DFT results

Within GGA-PBE, the (100) surface of La4BiSb [I4mm] (9.4 Å film) is found to have a workfunction of 2.85 eV.
The (111) face of L12 Au3Pd [Pm-3m, cubic] (7.1 Å thin film) was studied in GGA-PBE, where its workfunction equals 5.24 eV.
Within GGA-PBE, the (100) surface of W2MoSi6 [C2/m] (17.8 Å film) is found to have a workfunction of 4.74 eV.
Within GGA-PBEsol, the (110) face of GeSiTi [F222, orthorhombic] (8.5 Å thin film) is found to have a workfunction of 4.06 eV.
The (010) face of marcasite-type RuSb2 (13.3 Å thin film) was studied in GGA-PBE, where its workfunction equals 4.60 eV.
Within DFT-LDA, the (11-20) face of CdPt2Sn [P-6m2, hexagonal] (8.3 Å thin film) is found to have a workfunction of 4.79 eV.
An atomically thin sheet of ClY [R-3m, rhombohedral] (1-layer slab) was studied in r2SCAN+D3(BJ), where its workfunction equals 4.66 eV.
An atomically thin sheet of GaSeTeTl [R3m, rhombohedral] (1-layer slab) was studied in PBE+D3(BJ) (remark: doubtful), where its workfunction equals 4.58 eV.
Within DFT-LDA, a (100)-cut slab of MoTaW (thickness t ≈ 8 Å (ordered-cell indices)) is found to have a workfunction of 3.81 eV.
The (10-10) face of C2TiV [R-3m, rhombohedral] (3.5 Å thin film) was studied in GGA-PBE, where its workfunction equals 3.79 eV.
An atomically thin sheet of 4Hb-Se2Ta [P63/mmc, hexagonal] (4-layer-thick film) was studied in r2SCAN+D3(BJ) (remark: doubtful), where its workfunction equals 5.54 eV.
Within MS2, the (10-10) face of CHf2N2Ti [P-3m1, trigonal] (11.0 Å thin film) is found to have a workfunction of 3.72 eV.